Computed values

- free-standing (111) slab of polar orthorhombic (Pca21) Hf$_{0.5}$Zr$_{0.5}$O$_{2}$ with 5 cation layers, spontaneous polarization along c, Hf and Zr on alternating atomic planes, 1 F⁻ per 45 Å² added at the positive surface with an equal number of O exchanged for F at the negative one: r2SCAN on r2SCAN+rVV10 geometries (remark: not checked against measurements) surface energy σ (mean of both faces, relative to the crystal and free HF and H2O at 0 K) 0.83 J/m^2, relative energy (references: monoclinic P21/c bulk, free HF and free H$_{2}$O, 0 K) 289.5 meV per cation, parent bulk phase energy with the monoclinic (P21/c) bulk set to zero 54.6 meV per cation, reaction energy per pair of surface charges added to the bare film, consuming HF and releasing H$_{2}$O (negative = favorable) -3.312 eV, vacuum level of the positively polarized surface relative to the negatively polarized surface 0.50 eV
- vacuum-separated ZrO$_{2}$ (110) slab containing 6 cation planes and constructed from the tetragonal structure (space group P42/nmc), hkl for a 3.6 × 3.6 × 5.2 Å cell, 2×1 in-plane cell, bare, symmetry enforced: LDA on r2SCAN+rVV10 geometries (remark: not checked against measurements; keeps its phase only while its symmetry is held) surface energy σ (mean of both faces) 1.93 J/m^2, ΔE vs. bulk monoclinic (P21/c) 585.6 meV per cation, absolute vacuum-level difference between the two surfaces 0.00 eV
- free-standing (111) slab of polar orthorhombic (Pca21) HfO$_{2}$ with 5 cation layers, c as the polar axis, biaxial strain of +1.5%, OH⁻/H⁺ adsorbed on the positive/negative polar surfaces, 1 each per 46 Å²: one-shot HSE06 on r2SCAN+rVV10 orbitals and geometries (remark: not checked against measurements) surface energy σ (mean of both faces, relative to the equally strained crystal and free H2O at 0 K) 1.06 J/m^2, energy relative to the bulk monoclinic (P21/c) phase without strain and free H2O at 0 K 393.8 meV per cation, energy of the equally strained parent crystal relative to the unstrained bulk monoclinic (P21/c) phase 86.6 meV per cation, H$_{2}$O adsorption energy per pair of charges placed on the faces, relative to the clean slab (negative if exothermic) -1.939 eV